Computed values

Compound  Space group  System  Functional  Remark  Result
hydroxylated α-Al2O3(0001), with 15.3 bridging OH per nm²  -  reaction O-H* + (O)2MoCl3* → (O)3MoCl2* + HCl (later ligand exchange; following O-H* + MoCl5 → O-MoCl4* + HCl and then O-H* + O-MoCl4* → (O)2MoCl3* + HCl; the grafted Mo is bonded to two O and one OH of the surface), 1.37 nm² cell  transition-state theory on rev-vdW-DF2//r2SCAN+rVV10  r2SCAN+rVV10 missed its lab check on barriers; a higher saddle may lie on the way; the products lie above the transition state  log10 of the rate constant of crossing the barrier in s⁻¹ (100 °C) 5.9; log10 of the rate constant of crossing the barrier in s⁻¹ (200 °C) 7.3; log10 of the rate constant of crossing the barrier in s⁻¹ (300 °C) 8.2; log10 of the rate constant of crossing the barrier in s⁻¹ (400 °C) 8.8
SiO$_{2}$ layer on the (001) surface of silicon  -  Si atom (bonded to 4 Si at 2.33 to 2.35 Å; 2.6 Å from the defect's centre; 6.4 Å into the Si from the other interface) at interstitial H (charge -1; 8.9 Å into the Si from the interface) in a stack  PBEsol ΔSCF on HSE06 geometries  atoms' shifts narrowly missed their lab check; one small model of the interface; the frozen core made Si's shifts 12% too large in test molecules  core-level Si 2p binding-energy shift (relative to the mean line inside the Si without the defect) -0.50 eV; initial-state part of the Si 2p shift (relative to the mean line inside the Si without the defect) -0.48 eV; final-state (screening) part of the Si 2p shift (relative to the mean line inside the Si without the defect) -0.02 eV
hexagonal gallium nitride  -  vacancy-Fe pair (V$_\text{Ga}$–Fe$_\text{Ga}$), total magnetization (μB): 6 for q = -2, 5 for q = -3, metastable minimum for q = -3  HISS  the spin is unsure  mass-weighted displacement ΔQ between the charge states (-2/-3) 1.70 amu^½ Å; largest displacement of an atom between the charge states (-2/-3) 0.11 Å
N diffusion along the coincidence interface of Cu(111) with N-terminated TiN(111)  -  surface cell ratio 4:3, misorientation 30°, ε1 = -2.4% and ε2 = -2.4% in TiN  DFT-r2SCAN  this method missed its lab check; an idealized interface  migration barrier of the interstitial N (along [-101]) 1.02 eV; migration barrier of the interstitial N (along [1-21]) 1.02 eV
exchange reaction SnHCl$_{3}$(g) + BH$_{3}$(g) → SnH$_{2}$Cl$_{2}$(g) + BH$_{2}$Cl(g)  -  -  PW6B95-D3(BJ)//ωB97X-D3(BJ)  not checked against measurements  reaction enthalpy at 298 K -22.8 kJ/mol
monoclinic ZrO2  P21/c  N on O's site, charge +2, at a 3-fold site of O, C1 symmetry, local vibrational mode: the only one, mainly a stretch of O-N  DFT-r2SCAN  its lab check passed, but had no case like this  isotope shift of the harmonic wavenumber (¹⁵N in place of ¹⁴N at the defect's N) -18.2 cm-1; isotope shift of the harmonic wavenumber (¹⁸O in place of ¹⁶O at an O 1.39 Å from the defect's N) -24.6 cm-1
interstitial O near the interface of amorphous Al2O3 on amorphous In3GaZn2O8  -  2.4 Å into the amorphous In3GaZn2O8 from interface 1, bonded to 2 Ga + 1 O at charge +2, bonded to 2 Ga + 1 Zn at charge -2  HISS  one site in one model; a metastable level in HSE06; the glass itself may hold the carrier; the defect moves or rebonds away from this site; its depth differs with its charge; the same calculation in HSE06 missed its lab check  transition level above valence band of amorphous In3GaZn2O8 (0/-1) 2.95 eV
an O vacancy with added Cl near the interface of monoclinic HfO2(001) on amorphous SiO2  -  0.2 Å into the monoclinic HfO2 from interface 1  DFT-HSE06  one site in one model; shallow levels aren't counted; the defect moves or rebonds away from this site; includes a wider rearrangement of the stack; its depth differs with its charge  stable charge with the Fermi level at the VBM of monoclinic HfO2 1 e; stable charge with the Fermi level at the CBM of monoclinic HfO2 -1 e
a-InGaZnO (In:Ga:Zn = 2:1:3)  -  O atom (bonded to 2 In, 1 Ga and 1 Zn; 2.81 Å from the defect) at an O vacancy with one H 3.6 Å away (charge -1; as H on metal; the missing O was bonded to 1 In, 2 Ga and 1 Zn; the metals nearest to the vacant site are Ga at 1.3 Å, In at 1.7 Å, Zn at 2.7 Å, Ga at 3.1 Å and Zn at 3.3 Å)  HSE06 on r2SCAN geometries  such values missed their lab check; a learned potential made the glass; metals trap two of the electrons, and in HSE06 such forms are almost never as stable as charge +1  quadrupole coupling C_Q of ¹⁷O 2.72 MHz
a-GaZnO (Ga:Zn = 5:1)  -  Ga atom (bonded to 4 O; 3.84 Å from the defect) at an O vacancy with one H 2.9 Å away (charge -1; as H on metal; the missing O was bonded to 3 Ga; the metals nearest to the vacant site are Ga at 1.5 Å, Ga at 1.6 Å, Ga at 2.1 Å, Ga at 3.1 Å and Ga at 3.5 Å)  DFT-r2SCAN  not checked against measurements; a learned potential made the glass; metals trap two of the electrons; without the cell's charged background, about 0.2 eV higher per unit of positive charge; with the core hole its sign may differ  initial-state Ga 1s binding-energy shift (relative to its element's mean in the defect-free film) -0.29 eV; initial-state Ga 1s binding-energy shift (relative to the same atom without the defect) -0.42 eV
Ga vacancy with added 3 H near the interface of Si3N4 on the polar faces of Al0.25Ga0.75N  -  site in Al$_{0.25}$Ga$_{0.75}$N, distance to interface 1 = 3.2 Å, Al$_{0.25}$Ga$_{0.75}$N(0001) metal face next to Si$_{3}$N$_{4}$  DFT-HSE06  one site in one model; this method missed its lab check  isotropic N-14 hyperfine coupling of the atom with the most spin (charge state +1) 29.8 MHz
InGaZnO4  P2/m  W on In's site next to interstitial O, with its cations ordered, on the In site with 6 O neighbours at a mean 2.19 Å, net spin 0 μB at charge +3 and 1 μB at charge +2, in a metastable form at charge +3  DFT-HSE06  one charge is never the lowest (negative U)  mass-weighted displacement ΔQ between the charge states (+3/+2) 5.75 amu^½ Å; largest displacement of an atom between the charge states (+3/+2) 0.53 Å
HCl* + * → Cl* + H* on Al/Ru-terminated RuAl(110), with * a surface site  -  -  r2SCAN+rVV10//rev-vdW-DF2  not checked against measurements; the slab's lower magnetic state isn't used  reaction energy (each species adsorbed separately) -1.85 eV
a-InGaO (In:Ga = 1:2)  -  O atom (bonded to 1 In and 2 Ga; 2.91 Å from the defect) at an O vacancy (charge +2; the missing O was bonded to 2 Ga; nearest metals Ga at 1.9 Å, Ga at 2.7 Å, Ga at 2.8 Å, In at 2.8 Å and Ga at 3.1 Å)  LAK on r2SCAN geometries  such values missed their lab check; a learned potential made the glass  quadrupole coupling C_Q of ¹⁷O 4.62 MHz
the reaction SiH3Cl* → SiH3* + Cl* on Si-terminated TaSi2(10-12) precovered with 9.2 Cl per nm²  -  1.53 nm² cell  RPBE//rev-vdW-DF2  the layer has a lower arrangement that the search missed; the barrier may be too high, as the path starts above the reactants' lowest state; the surface itself rearranges; counts from the reactant's rearranged layer; the top may be too high, as its layer is in a higher form than the reactant's; may include a further rebuilding of the surface; the layer is metastable; it binds differently on the clean surface  energy of the transition state less that on the clean surface, both relative to the gas 4.09 eV
bare Ir(111) surface  -  band of the Ir-C stretch of CH3 bonded to Ir (one mode per cell) at the reacting site before the step Me* → CH2* + H* (earlier: Me is adsorbed alone), 1.0 nm² supercell  r2SCAN+rVV10  -  mean length of the stretching bonds 2.118 Å; Cartesian force constant between the bond's two atoms (along the bond) 7.9 eV/Å²
exchange reaction HfI$_{4}$(g) + GeH$_{4}$(g) → HfHI$_{3}$(g) + GeH$_{3}$I(g)  -  -  ωB97X-D3(BJ)  -  reaction entropy at 298 K and 1 bar 38.0 J/(mol K); zero-point contribution to the reaction enthalpy -0.6 kJ/mol
a-InGaZnO (In:Ga:Zn = 1:2:1)  -  O atom (bonded to 2 In and 2 Zn; 3.04 Å from the defect) at an O vacancy with one H 3.5 Å away (charge -1; as H on metal; the missing O was bonded to 1 In and 2 Ga; the metals nearest to the vacant site are In at 1.5 Å, Ga at 1.7 Å, In at 2.6 Å, Ga at 2.9 Å and Ga at 3.2 Å)  DFT-r2SCAN  not checked against measurements; a learned potential made the glass; metals trap two of the electrons, and in HSE06 such forms are almost never as stable as charge +1; without the cell's charged background, about 0.2 eV higher per unit of positive charge; with the core hole its sign may differ  initial-state O 1s binding-energy shift (relative to its element's mean in the defect-free film) -0.46 eV; initial-state O 1s binding-energy shift (relative to the same atom without the defect) -0.02 eV
a-InGaZnO (In:Ga:Zn = 4:1:1)  -  O atom (bonded to 2 In and 1 Ga at 1.86 to 2.08 Å), quenched, defect-free, sample ID 6  DFT-r2SCAN  such values missed their lab check; a learned potential made the glass  quadrupole coupling C_Q of ¹⁷O 5.56 MHz; field-gradient asymmetry η 0.44
5-layer WS$_{2}$ slab stacked AbA BcB CbC BcB AbA from bottom to top  -  anion positions in capital letters, lowest atomic plane first  optB86b-vdW  not checked against measurements; this method probably binds layers somewhat too strongly  interlayer binding energy (per interface) 25.26 meV/Å²
diamond (carbon)  -  Pt hopping between interstitial positions, path: the lowest for long-range travel, charge 0  DFT-PBEsol  a rival form or path lies close; the same calculation in r2SCAN missed its lab check  lowest principal value of the saddle's elastic dipole less the ground state's orientation average (positive if it expands the crystal) -17.3 eV; middle principal value of the saddle's elastic dipole less the ground state's orientation average (positive if it expands the crystal) -4.1 eV; highest principal value of the saddle's elastic dipole less the ground state's orientation average (positive if it expands the crystal) 30.1 eV
copper (Cu)  Fm$\bar{3}$m  palladium impurity atom on the (111) facet, unreconstructed vicinal (332) surface, close-packed B-type steps (triangular microfacet), terrace width 11.7 Å, one Pd atom per 7.6 Å of step length  DFT-PBEsol  the same calculation in r2SCAN+rVV10 missed its lab check; the binding is too near zero to tell its sign  binding energy to the step (from its best terrace site to its best step site, positive if it gathers at steps) -0.02 eV; change in the step energy per length (on moving the Pd from the terrace to the step) 3 meV/Å; log10 of the ratio of its best step site's occupancy to its best terrace site's (dilute Boltzmann estimate at 25 °C) -0.4; log10 of the ratio of its best step site's occupancy to its best terrace site's (dilute Boltzmann estimate at 200 °C) -0.2; log10 of the ratio of its best step site's occupancy to its best terrace site's (dilute Boltzmann estimate at 400 °C) -0.2
MgZnO2  Pmc21  interstitial C, an ordered alloy  r2SCAN with HSE06 band edges  a lower state may be missing; a charge may not be stable; an unsure finite-size correction; the host's gap may be too narrow  transition level above valence band (+4/+2) 1.17 eV; transition level below conduction band (+4/+2) 2.70 eV
N_O near the SiO$_{2}$/Al$_{0.25}$Ga$_{0.75}$N polar-face interfaces  -  N-face (000$\bar{1}$) Al$_{0.25}$Ga$_{0.75}$N/a-SiO$_{2}$ interface 2, site 2.5 Å into the SiO$_{2}$, bonded to 2 Si  HISS  one site in one model; includes a wider rearrangement of the stack; not converged with the cell's size; the same calculation in HSE06 missed its lab check  effective correlation energy U (charge +2) 0.83 eV; effective correlation energy U (charge +1) 0.37 eV
[Pt(SO$_{4}$)$_{2}$(H$_{2}$O)$_{2}$]²⁻ anion in water  -  square planar, singlet, ligand bound by 2 sulfuryl O; ligand, in any protonation state: sulfate  ωB97M-V/SMD//B3LYP-D4 with no outer waters  -  Wiberg bond order from Pt to the ligand's sulfuryl O 0.43; Wiberg bond order from Pt to water 0.35
amorphous SiO$_{2}$ surface with 4.1 OH groups per square nanometer  -  reaction O-SiH2Me* + H2O → O-SiHMe(OH)* + H2 (co-reactant's ligand exchange; following O-H* + SiH3Me → O-SiH2Me* + H2; the grafted Si is bonded to one O of the surface), 1.45 nm² surface cell  rev-vdW-DF2//r2SCAN+rVV10  not checked against measurements; one patch of a glass that a learned potential made  adsorption energy before reaction (negative if bound) -0.65 eV; reaction energy (from the separated reactants to the separated products) -1.21 eV; reaction energy (from the separated reactants to the separated products, at the best site found) -1.29 eV; reaction energy (from the separated reactants to the adsorbed products, before desorption) -1.25 eV; desorption energy of the gaseous product 0.04 eV
gaseous B(tBu)Cl2  -  name: (tert-butyl)dichloroborane  binary-encounter-Bethe (BEB) theory on G0W0 levels//ωB97X-D3(BJ)  not checked against measurements  total electron-impact ionization cross section at 100 eV 19.3 Å²; total electron-impact ionization cross section at 200 eV 15.1 Å²; total electron-impact ionization cross section at 500 eV 8.69 Å²; total electron-impact ionization cross section at 1000 eV 5.23 Å²
B1 tantalum carbide  -  Re-for-Ta substitution  DFT-PBEsol  not checked against measurements  relaxation volume -2.0 Å³; slope of the formation energy with tensile biaxial strain in the (001) plane 73 meV/%; slope of the formation energy with tensile strain under uniaxial stress along [100] 31 meV/%
hafnium (Hf)  P6$_{3}$/mmc  Cl hopping between interstitial positions, along [001], the slowest diffusion direction  r2SCAN+rVV10 + harmonic transition-state theory on rescaled r2SCAN geometries and vibrations  not checked against measurements  log10 of the diffusivity in m²/s (100 °C) -36.1; log10 of the diffusivity in m²/s (400 °C) -22.7; log10 of the diffusivity in m²/s (800 °C) -16.4; activation energy of diffusion (Arrhenius slope at 400 °C) 2.23 eV; log10 of the diffusion prefactor D0 in m²/s (400 °C) -6.0
tungsten mononitride (WN)  Pm$\bar{3}$m  Cr-for-W substitution  optB86b-vdW on r2SCAN geometries  -  magnetic moment of Cr 0.84 μB
antipolar Pbca phase of HfO$_{2}$ with 12.5% Ce substitution on the cation sublattice  -  epitaxial constraint: polar phase (001), biaxial strain -2%, orientation of lowest energy for this phase, 1 SQS, Hf$_{28}$Ce$_{4}$O$_{64}$  r2SCAN+rVV10  not checked against measurements  shortest edge of the pseudocubic cell 4.971 Å; middle edge of the pseudocubic cell 5.167 Å; longest edge of the pseudocubic cell 5.273 Å
the aqueous cleavage of the Si-O bond of Si(OH)3-OH by OH⁻  -  2 further explicit waters, etchant at 1 mol/L, associative path  r2SCAN-D4/SMD//B3LYP-D4  this method missed its lab check; the change with temperature is unreliable  log10 of the Eyring rate per bond in s⁻¹ (80 °C, 1 mol/L of etchant) 5.7